Calculated properties

[r²SCAN+U] orthorhombic Cu2Sc2O5 in Pna2_1, orthorhombic: modulus of elasticity in shear = 69 GPa, Young's modulus E = 182 GPa
[DFT-r2SCAN] monoclinic BaMgP2O7 in P2_1/c, monoclinic: modulus of elasticity in shear = 35 GPa, Young's modulus E = 88 GPa
[DFT-r2SCAN] Fe6CoGe in P4/mmm: modulus of elasticity in shear = 71 GPa, Young's modulus E = 187 GPa
[DFT-r2SCAN] orthorhombic Sc4TlS2 in Cmcm, orthorhombic: modulus of elasticity in shear = 47 GPa, Young's modulus E = 120 GPa
[DFT-PBEsol] rhombohedral Ir3Te8: modulus of elasticity in shear = 56 GPa, Young's modulus E = 137 GPa
[DFT-r2SCAN] La3SbO3 in C2/m: modulus of elasticity in shear = 36 GPa, Young's modulus E = 94 GPa
[DFT-r2SCAN] hexagonal Zr3Ti2Si3 in P6_3/mcm, hexagonal: modulus of elasticity in shear = 97 GPa, Young's modulus E = 236 GPa
[DFT-r2SCAN] FeNiSb4 in P2/m: modulus of elasticity in shear = 46 GPa, Young's modulus E = 117 GPa
[DFT-r2SCAN] CdAlSbS in Pna21: modulus of elasticity in shear = 22 GPa, Young's modulus E = 59 GPa
[r²SCAN+rVV10] perovskite GdScO3: modulus of elasticity in shear = 90 GPa, Young's modulus E = 232 GPa
[DFT-r2SCAN] rhombohedral Sr2Ir3O8 in R-3m, rhombohedral: modulus of elasticity in shear = 45 GPa, Young's modulus E = 120 GPa
[DFT-r2SCAN] PbFCl-type LaSF: modulus of elasticity in shear = 47 GPa, Young's modulus E = 122 GPa